Simulation summary

## Ca$_2$AgSi, (010)-oriented film, about 8 Å thick, orientation given in the ordered crystal's axes, with mercury in place of the outermost silver
DFT (LDA) results
electronic density of states near the Fermi level (within about 0.2 eV): 0.625 states/eV per atom

## ZnO, (10$\bar{1}$0) face, 11.4 Å slab
PBE+D4 results
EA: 4.91 eV
measured: electron affinity = 4.6 eV (single crystal, (10-10) face, sputtered and annealed, extrapolated to time zero after annealing, ARUPS)

## MgZn2O3 (Imm2), (010) surface, 14.5 Å film
rigid-ion Morse (force field) results
specific surface energy: 1.28 J m-2

## Si$_4$Ge$_3$C (P$\bar{4}$3m, No. 215), neutral vacancy on the C sublattice, 64-atom simulation cell
DFT-PBE results
electronic density of states near the Fermi level (within about 0.4 eV): 0.198 states/eV per atom

## Co$_6$Fe$_4$NiPt (Fmm2, No. 42)
DFT (r2SCAN) results
net magnetic moment μ: 1.91 μB per atom

## LaY$_3$Se$_4$ (Pm$\bar{3}$m, No. 221)
DFT (LDA) results
electronic density of states near the Fermi level (within about 0.4 eV): 0.496 states/eV per atom

## LaSbOSe$_2$ (P4/nmm, No. 129), (100) face, 4.1 Å slab
DFT-PBE results
valence band maximum below the vacuum level: 5.57 eV

## C40 CrSi$_2$, (0001) face, 4.2 Å slab
LAK results
net magnetic moment μ: 0.67 μB per atom

## Ge3Si3N8 (C2), neutral Si vacancy (site 2 of 2), 28-atom cell, from the pure elements
DFT-PBEsol results
ΔE$_f$: 10.53 eV

## Nb$_2$CN (R$\bar{3}$m, No. 166)
DFT-PBEsol results
electronic density of states near the Fermi level (within about 0.2 eV): 0.316 states/eV per atom
mean Fermi speed: 7.379 10⁵ m/s

## SnSb$_2$Te$_4$, neutral Sb on the Sn site in a sheet, 28-atom simulation cell
vdW-DF results
workfunction: 4.07 eV

## ordered Mg$_{0.25}$Zn$_{0.75}$S$_{0.75}$Se$_{0.125}$Te$_{0.125}$ (Cm, No. 8)
SevenNet-l3i5+D3(BJ) (machine-learned potential) results
E$_f$: -0.88 eV atom⁻¹

## W$_2$MoGe$_2$Si$_4$ (C2/m, No. 12), (010) face, 6.9 Å slab
DFT-PBEsol results
specific surface energy: 2.30 J m-2

## Sn$_2$Pb$_3$Se$_4$Te (I4mm, No. 107), neutral Te on the Pb site (next to 2 Se and 4 Te), 30-atom simulation cell
hybrid DFT (HSE06) results
remark: doubtful
M$_{tot}$ per cell: 0.496 μ_B
maximum site-projected spin moment: 0.096 μ_B

## PbCdSSe (P6$_3$mc, No. 186), (10$\bar{1}$0) face, 7.1 Å slab
DFT-PBE results
valence band maximum below the vacuum level: 5.33 eV

## FeSi-type RuSi, (001) face, 7.1 Å slab
RPBE results
workfunction: 4.71 eV

## Ga$_2$NP (P3m1, No. 156)
DFT (r2SCAN) results
electronic density of states near the Fermi level (within about 0.2 eV): 0.066 states/eV per atom

## BiSb$_3$Te$_6$ (Pm, No. 6), atomically thin sheet, 2-layer-thick film
PET-MAD-S 1.6+D3(BJ) (machine-learned potential) results
cleavage energy E$_{cl}$: 0.37 J m-2

## zinc-blende CuCl (F-43m)
hybrid DFT (HSE06) results
calculated minimum direct band gap: 2.350 eV
measured: band gap = 3.3 eV (approximate)

## Fe$_3$Ni$_2$ (R$\bar{3}$m, No. 166), (0001) face, 4.0 Å slab
DFT (r2SCAN) results
net magnetic moment μ: 2.05 μB per atom

## CoNiAsI (P3m1, No. 156), atomically thin sheet, 1-layer slab
DFT (LDA) results
electronic density of states near the Fermi level (within about 0.2 eV): 0.857 states/eV per atom

## InGaAl2O6 (R3), neutral Ga vacancy, 40-atom cell
PBEsol+D3(BJ) results
calculated largest gap near E$_F$: 2.497 eV
calculated ε(lowest unoccupied) − ε(highest occupied): 0.000 eV

## TiVO4 (Cmmm), neutral V-on-Ti antisite, 24-atom cell
DFT (LDA) results
electronic density of states near the Fermi level (within about 0.4 eV): 0.487 states/eV per atom
degree of spin polarisation around E$_F$: 64.94 %
M$_{tot}$ per cell: 4.907 μ_B
maximum site-projected spin moment: 0.736 μ_B

## V$_6$GaGe (Pm$\bar{3}$, No. 200)
DFT-PBEsol results
maximum site-projected spin moment: 0.153 μ_B